DFT results

compound; symmetry; theory; formation energy [eV per atom]
InRh2NiC; #123; SCAN+rVV10; -0.1